Computed values

AgInI4 in I-4 by r²SCAN+rVV10 -> rigidity modulus 6 GPa, E 15 GPa
As2 Ca2 Hg1 in Cmc2$_1$ by r²SCAN+rVV10 -> rigidity modulus 28 GPa, E 70 GPa
Sr4CuMn2O9 in P1 by r²SCAN+U+rVV10 -> rigidity modulus 66 GPa, E 167 GPa
Ge3 S1 Se2 in P3m1 by r²SCAN+rVV10 -> rigidity modulus 27 GPa, E 66 GPa
Ge1 In2 S1 in I$\bar{4}$2d by r²SCAN+rVV10 -> rigidity modulus 23 GPa, E 60 GPa
Ir1 Ni1 O4 in I4$_1$md by r2SCAN -> rigidity modulus 94 GPa, E 247 GPa
Ag3 Rb3 Sb2 in R$\bar{3}$m by r²SCAN+rVV10 -> rigidity modulus 10 GPa, E 26 GPa
Be2 Cu1 Ga1 Se4 in I$\bar{4}$2m by r2SCAN -> rigidity modulus 42 GPa, E 107 GPa